Simulation summary

NaO4I (space group C2/c), Ca substituting for Na, 1 in 4
functional: WC
remark: doubtful: it includes the strain energy of another functional's geometry
ΔE_sub: -3.4 eV

Be12Pd (space group I4/mmm), substitutional silver impurity at the palladium site (Ag_Pd), substituted fraction x = 1/4
functional: r2SCAN+rVV10
remark: doubtful: it includes the strain energy of another functional's geometry
ΔE_sub: 2.3 eV